## AlGa2In3P4Sb2 (Cm)
PBEsol results
In5AlP4Sb2–Ga5AlP4Sb2 mixing energy (Cm endmembers as reference): 21.91 meV/atom